Calculated properties

We ran rev-vdW-DF2 on CH3C(C)(CH3)NH2 on W(110) and found that its d_min(C–W), adsorbate C to surface W is 2.10 Å, its d_min(N–W), adsorbate N to surface W is 2.29 Å, its length of the longest C-C bond within the adsorbed species is 1.54 Å and its intra-adsorbate C–N bond length is 1.52 Å.